Calculated properties

Compound; Case; Functional; Remark; ΔQ (+2/+1) [amu^½ Å]; Largest atom displacement on changing charge state, +2/+1 [Å]
zinc oxide; Si dopant on a Zn site adjacent to H at an interstitial site (Si_Zn–H_i), total spin moment of 1 μB in the +2 charge state and 0 μB in the +1 charge state; DD-r²SCAN; "one charge is never the lowest (negative U); the pair isn't bound at some charges"; 2.77; 0.53